First-principles data

HSE06 gives Bi6Sn3CeLa2 (space group C2/m) (remark: doubtful: it includes the strain energy of another functional's geometry) an energy of mixing from LaSnBi2 and CeSnBi2 in the P4/mmm structure of 1.886 meV/atom.